Computed values

AlGa2BN4 in Pm | r2SCAN meta-GGA | mean electron mass 0.35 m_e
ordered In0.5Ga0.5AlO3 in Cm | DFT (PBEsol) | mean electron mass 0.30 m_e
Sc2SeTe2 in R3m | PBE+D3(BJ) | mean electron mass 0.47 m_e
ZnPbSeTe in P3m1 | DFT-LDA | mean electron mass 0.31 m_e